Computed values

NiAl (Pm-3m), F-O pair (both atoms off-center substitutionals on Ni sites), CsCl structure type, 108-site cell, pair separation 2.40 Å (site separation 2.86 Å), no common host neighbour, F with 2 Al neighbours, O with 4 Al neighbours by r²SCAN -> change in relaxation volume upon pair formation -1.5 Å3, largest shift in position of any host atom 0.26 Å, Bader charge on F -1.00 e, closest F-Al contact 1.87 Å, off-centre shift of fluorine relative to its lattice site 0.97 Å, Bader charge on O -1.78 e
Zr at the coincidence interface of Mo(110) with two sheets of graphene, one solute atom per 1.12 nm², matched at 16:22 surface cells, rotated by 6.2°, graphene strained by -0.1% and -2.6% by r²SCAN+rVV10 (remark: not checked against measurements; an idealized interface, with no sites tried inside the graphene) -> ΔE_seg^s, bulk Mo substitutional site → Mo fracture surface (negative if segregation is favored) -1.14 eV
amorphous multicomponent oxide with In, Ga and Zn cations in a mole ratio of 2:3:1, O atom (bonded to 2 In and 1 Ga; 2.55 Å from the defect) at an O vacancy holding one H (charge +1; as H on metal; the missing O was bonded to 1 In, 2 Ga and 1 Zn; nearest metals Ga at 2.0 Å, Zn at 2.1 Å, In at 2.3 Å, Ga at 2.4 Å and Ga at 3.4 Å) by HSE06 on r²SCAN geometries (remark: such values missed their lab check; a learned potential made the glass; includes a lasting rearrangement of the glass) -> ¹⁷O NMR quadrupolar coupling parameter C_Q 4.82 MHz
amorphous In-Ga mixed oxide with a molar In-to-Ga ratio of 1:5, O atom (bonded to 3 Ga; 3.09 Å from the defect) at an O vacancy (charge 0; the missing O was bonded to 4 Ga; nearest metals Ga at 1.9 Å, Ga at 1.9 Å, Ga at 2.4 Å, Ga at 2.8 Å and Ga at 3.1 Å) by r²SCAN (remark: not checked against measurements; a learned potential made the glass; includes a lasting rearrangement of the glass; with the core hole its sign may differ) -> O 1s binding energy shift without final-state effects, relative to the O average in the defect-free film -0.27 eV, initial-state O 1s core-level binding energy shift relative to the same atom in the defect-free structure -0.42 eV
zinc-blende InP (F-43m), Au dopant on an In site, energetically preferred configuration in each charge state by HSE06 (remark: the spin is unsure) -> acceptor ionization energy (0/-1) 0.46 eV, pressure coefficient of the energy separation from the VBM up to the (0/-1) level -2 meV/GPa, linear pressure coefficient of E_CBM − ε(0/-1) 90 meV/GPa
MnCl2 (10-14), reaction Mn* + 2 Cl* + 2 iPrOH(g) → Mn vacancy + Mn(OiPr)2(g) + 2 HCl(g) at a top Mn atom (originally bonded to 5 Cl), in-plane supercell area: 1.58 nm2 by r²SCAN+rVV10 (remark: this method missed its lab check on which materials etch) -> overall reaction energy per atom removed 4.51 eV
amorphous multicomponent oxide with In, Ga and Zn cations in a mole ratio of 1:4:1, Zn atom (bonded to 5 O; 3.93 Å from the defect) at interstitial H (charge +1; as a hydroxyl; nearest metals Zn at 2.5 Å, Ga at 2.5 Å, Ga at 2.6 Å, Zn at 2.6 Å and Ga at 2.7 Å) by r²SCAN (remark: not checked against measurements; a learned potential made the glass; without the cell's charged background, about 0.2 eV higher per unit of positive charge; with the core hole its sign may differ) -> Zn 1s binding energy shift without final-state effects, relative to the Zn average in the defect-free film 0.37 eV, initial-state Zn 1s core-level binding energy shift relative to the same atom in the defect-free structure 0.07 eV
the reaction HCOOH* → HCOO* + H* on Ir(111) precovered with 2.5 Me-amd per nm², 1.61 nm² cell, Me-amd: N,N'-dimethylacetamidinate by RPBE//rev-vdW-DF2 (remark: the barrier may be too high, as the path starts above the reactants' lowest state; any barrier to entering the layer is left out) -> transition-state energy relative to the gas-phase reactant 0.50 eV
tetragonal (P42/nmc) HfO2 with Sc on 12.5% of the cation sites and Mo on 6.25% of the cation sites, stress-free, one quasi-random Hf26Sc4Mo2O64 cell by r²SCAN (remark: the same calculation in r2SCAN+rVV10 missed its lab check; the tetragonal cell is distorted, and is tetragonal only on average) -> relative energy (polar Pca2_1 phase = 0) 27.3 meV per formula unit
C2 on CHC/Rh(111) at a precoverage of 3.0 CHC/nm², periodic surface cell of 1.01 square nanometres by rev-vdW-DF2 -> nearest-neighbour C_ads–Rh_surf distance 1.99 Å, C-C bond length of the adsorbed species 1.37 Å
diamond(100)-(2×1):H, one H on each dimer atom, etch step (*C)2(*CH)CH + O(g) → (*C)2(*CH)C• + OH(g) (O• taking H), in-plane supercell area: 1.01 nm2 by ωB97M-V//r²SCAN+rVV10 (remark: not checked against measurements; other bonds change too) -> net reaction energy including product desorption, relative to the separated reactants 0.18 eV, reaction energy from the separated reactants to the adsorbed products, before desorption -0.74 eV, reaction energy of the product desorption step 0.92 eV
amorphous multicomponent oxide with In, Ga and Zn cations in a mole ratio of 3:1:2, Zn atom (bonded to 4 O; 2.46 Å from the defect) at interstitial H (charge -1; as a hydroxyl; nearest metals Ga at 2.3 Å, Zn at 2.5 Å, In at 2.6 Å, In at 2.8 Å and Zn at 2.8 Å) by r²SCAN (remark: such values missed their lab check; a learned potential made the glass; it may ionize in a larger cell; metals trap two of the electrons, and in HSE06 such forms are almost never as stable as charge +1) -> ⁶⁷Zn quadrupolar coupling constant C_Q 14.5 MHz, asymmetry η_Q of the quadrupole coupling tensor 0.85
zircon-type ZrSiO4, vacant Si site, charge 0, spin 1, about C1 symmetry, nucleus: O with 1 Si at 1.63 Å and 2 Zr at 2.16 to 2.24 Å, 3.32 Å from the atom with the most spin by HSE06 (remark: a lower, rearranged state exists; the state is in doubt) -> ¹⁷O A-tensor eigenvalue of smallest magnitude -0.17 MHz, ¹⁷O HFC principal value A_ii (second largest in magnitude) -0.18 MHz, ¹⁷O HFC principal value A_ii (greatest in magnitude) -4.20 MHz, core contribution to the ¹⁷O Fermi contact term 0.89 MHz
amorphous Ga-Zn mixed oxide with a molar Ga-to-Zn ratio of 1:5, H atom (of a hydroxyl; nearest O at 0.969 and 2.10 Å; its O has Zn at 2.07 Å (which has 5 O), Zn at 2.07 Å (5 O), Zn at 2.11 Å (4 O)) at interstitial H (charge -1; as a hydroxyl; nearest metals Zn at 2.4 Å, Zn at 2.5 Å, Zn at 2.6 Å, Zn at 2.6 Å and Zn at 2.8 Å) by HSE06 on r²SCAN geometries (remark: such values missed their lab check, which had only other elements; a learned potential made the glass; it may ionize in a larger cell; metals trap two of the electrons, and in HSE06 such forms are almost never as stable as charge +1; includes a lasting rearrangement of the glass) -> ²H quadrupole coupling constant C_Q 0.289 MHz, asymmetry η_Q of the quadrupole coupling tensor 0.06
α-cristobalite SiO2(101) with 4.9 single silanols per nm², band of the symmetric N-H stretch of NH2 bonded to Hf (one mode per cell) at the reacting site after the step O-HfBr3* + NH3 → O-HfBr2(NH2)* + HBr (earlier: HfBr4 binds at O-H and loses Br as HBr), 1.6 nm² cell by PBEsol (remark: another conformer than in r2SCAN+rVV10; the product may have lower forms) -> d_avg of the bonds involved in the stretching mode 1.025 Å
bilayer of a-Al2O3 on top of a-InGa3Zn2O8, interstitial H (charge +1; 1.6 Å into the amorphous InGa3Zn2O8 from the interface; nearest its centre are H at 0.0 Å, O at 1.0 Å and O at 1.6 Å) in a stack by PBEsol on HSE06 geometries (remark: atoms' shifts narrowly missed their lab check; one small model of the interface) -> defect-induced initial-state O 1s binding-energy shift for one atom 3.3 Å from the defect center (higher-valued of 2 site types at that distance) 0.12 eV, defect-induced Ga 2p core-level binding energy shift (initial-state approximation, single atom at 3.4 Å from the defect centre, lower-valued of 2 groups there) 0.14 eV, defect-induced initial-state Ga 2p binding-energy shift for one atom 3.4 Å from the defect center (higher-valued of 2 site types at that distance) 0.40 eV, defect-induced O 1s core-level binding-energy shift without final-state effects, for an individual atom 3.4 Å from the defect centre 0.19 eV
an adatom of Li on free-standing monolayer 2H-MoTe2 by HSE06 (remark: a charge is only barely stable) -> most negative stable charge state -1 e
polar orthorhombic (Pca21) HfO2 with Nd on 6.25% of the cation sites and compensating vacancies on 1.56% of the O sites, clamped to the polar phase's (111) plane at -2% biaxial strain, in its own lowest orientation, one quasi-random Hf30Nd2O63 cell by HSE06 on r²SCAN+rVV10 geometries (remark: not checked against measurements; 4f levels left out) -> calculated band gap E_g (counting any defect levels) 5.3 eV
Ag (Fm-3m), Ca_Ag at the (111) CTB by r²SCAN (VASP) (remark: not checked against measurements) -> segregation energy at the site closest to the fault plane (negative = bound) -0.020 eV
CH3CH2CH2CH* dissociation to CH3CH2CH2C* + H* on the RuAl(110) surface exposing both Al and Ru by harmonic transition-state theory on rev-vdW-DF2 (remark: this method missed its lab check on barriers; no saddle was found on the path) -> log10(k_f/s⁻¹) at 200 °C 11.7, log10(k_f/s⁻¹) at 300 °C 12.1, log10(k_f/s⁻¹) at 400 °C 12.4, log₁₀(k_−1/s⁻¹), reverse step, per site with θ = 1 for each reacting adsorbate, T = 300 °C 4.2
rhombohedral LaAlO3 (R-3c), H interstitial, net magnetization 1 μB (q = 0), 0 μB (q = -1) by r²SCAN (remark: one charge is never the lowest (negative U)) -> mass-weighted displacement ΔQ between charge states 0 and -1 2.24 amu^½ Å, largest atomic displacement between the 0 and -1 charge states 0.77 Å
gaseous AlH(NCO), name: hydrido(isocyanato)aluminium by binary-encounter-Bethe (BEB) theory on G0W0 levels//ωB97X-D3(BJ) (remark: not checked against measurements) -> electron-impact ionisation rate coefficient for Maxwellian electrons at kT = 2 eV 3.2e-16 m³/s, electron-impact ionisation rate coefficient for Maxwellian electrons at kT = 3 eV 2.2e-15 m³/s, electron-impact ionisation rate coefficient for Maxwellian electrons at kT = 5 eV 1.3e-14 m³/s, electron-impact ionisation rate coefficient for Maxwellian electrons at kT = 10 eV 6.1e-14 m³/s
BSG (Si30B8O72, B:Si = 4:15), one HF molecule, energetically preferred site in one glass model, centered 2.59 Å from the nearest atom of the unperturbed network, closest approach H–O at 1.69 Å by r²SCAN+rVV10 (remark: not checked against measurements; the glass is a bond-switching model) -> solution energy E_sol (gas-phase reference, negative = bound) -0.59 eV, ZPE correction to the solution energy 0.08 eV
bare MgO(100) modified by 2:1 F-for-O replacement (5.7/nm²), recoil ejection of Mg from the surface, 0 K, 1.41 nm² cell, one trajectory: Mg kicked outward along the normal with 13.92 eV, 3 Mg-O and 2 Mg-F bonds to the surface, 2.27 Å below the topmost atom by r²SCAN molecular dynamics -> ΔE_pot(t = 5.19 fs) 0.91 eV, ΔE_pot(t = 10.67 fs) 2.83 eV, ΔE_pot(t = 15.71 fs) 4.81 eV, ΔE_pot(t = 22.75 fs) 7.11 eV, ΔE_pot(t = 31.33 fs) 9.04 eV, ΔE_pot(t = 39.81 fs) 10.18 eV
H-covered Si(111) with one adatom bound to each topmost Si, etch step (*Si)SiBr3 + H(g) → *Si• + SiHBr3(g) (H• breaking the last Si-Si back bond), lateral cell size: 1.15 nm² by r²SCAN+rVV10 -> change in zero-point energy from isolated reactants to isolated products 0.21 eV
Ni/Si-terminated NiSi(010) with one Ni atom 5.0 Å below the surface replaced by Ag, indices refer to a cell with b < a < c by r²SCAN+rVV10 on rescaled rev-vdW-DF2 geometries (remark: the same calculation in rev-vdW-DF2 missed its lab check on pure metals) -> substitution energy ΔE_sub (Ag source: solid Ag, Ni sink: bulk ferromagnetic Ni) 2.50 eV
W (Im-3m), tungsten interstitial at a 71° mixed dislocation with Burgers vector b = 1/2⟨111⟩, b = 1/2⟨111⟩, line direction ⟨111⟩, slip plane (110), defect spacing of 8.2 Å along the line by PBEsol (remark: the same calculation in r2SCAN missed its lab check; may not be converged with the cell's size) -> dislocation binding energy E_b (E_b > 0 means attraction) 9.46 eV
GaAs (F-43m), S on As's site at the As core of the Frank partial of vacancy type, Burgers vector 1/3⟨111⟩, line along ⟨110⟩, fault plane (111), lowest core structure found, one defect per 16.0 Å of line by HSE06 on r²SCAN geometries (remark: not checked against measurements) -> ground-state charge of the core-segregated defect with E_F at the middle of the band gap 1 e, stable q (bulk site, E_F − E_V = E_g/2) 1 e
4H-SiC, Si-on-C antisite defect complexed with a Ti dopant on a Si site, 4H polytype, charge +1, spin 1/2, on the quasi-cubic site of C and the quasi-cubic site of Si, about C3v symmetry, nucleus: C with 3 Si at 1.86 to 1.90 Å and 1 Ti at 1.97 Å, 3.02 Å from the atom with the most spin, mean of 3 alike by r²SCAN on HSE06 geometries (remark: in a test radical the isotropic part was over 25% off the all-electron value) -> isotropic ¹³C hyperfine coupling constant 10.9 MHz, ¹³C anisotropic hyperfine parameter b (A∥ = a + 2b) 4.63 MHz
aqueous-phase deprotonation step [Zr(C3H2O4)2(H2O)4] → [Zr(C3H2O4)2(OH)(H2O)2]⁻ + H2O + H⁺, ligand, in any protonation state: malonate by r²SCAN-D4/SMD//B3LYP-D4 with 12 explicit outer waters (remark: the same calculation in ωB97M-V/SMD missed its lab check; the method's mean absolute error on like measurements is 2.6 log units) -> dissociation constant (pKa, 25 °C) 0.8
monoclinic HfO2 (P21/c), Ti on Hf's site next to interstitial N, charge +2, C1 symmetry, local vibrational mode: the highest of 2 by r²SCAN (remark: its lab check passed, but had no case like this) -> harmonic ¹⁴N → ¹⁵N isotope shift for the defect N atom -22.7 cm^-1
the reaction AlH(CH3)2* → AlH(CH3)* + CH3* on Al/Sc-terminated Al3Sc(111) precovered with 8.6 Br per nm², 1.16 nm² cell by optB88-vdW//rev-vdW-DF2 (remark: the same calculation in rev-vdW-DF2 missed its lab check on clean surfaces' barriers; an adsorbed state may be short-lived; no saddle, and the path may rise further) -> height of the proposed path's energy maximum above the individually adsorbed products 1.01 eV